tetragonal YIrSi3 in I4mm, tetragonal / MS-PBEl / density of electronic states g(E) within roughly 0.2 eV on either side of the Fermi level 0.273 states/eV per atom
tetragonal LaRhP(110) in I41md, tetragonal, 4.3 Å thick / optB88-vdW / density of electronic states g(E) within roughly 0.2 eV on either side of the Fermi level 0.628 states/eV per atom
NiCu in P63/mmc / GGA-PBEsol / density of electronic states g(E) within roughly 0.2 eV on either side of the Fermi level 0.917 states/eV per atom / Fermi-surface average of vF 3.129 10⁵ m/s
tetragonal Ag4Al5(100) in I4/mmm, tetragonal, 4.3 Å thick / HSE (remark: doubtful) / density of electronic states g(E) within roughly 0.2 eV on either side of the Fermi level 0.186 states/eV per atom